| compound | symmetry | case | method | ΔEf [eV atom⁻¹] |
|---|---|---|---|---|
| NiLa₂I | P6₃/mmc | ISPIN = 1 | r²SCAN+rVV10 | -0.81 |